Simulation summary

monoclinic BaH4O2Br2(001) (C2/c), 15.2 Å film
functional: DFT-HSE06
computed VBM–CBM gap: 5.60 eV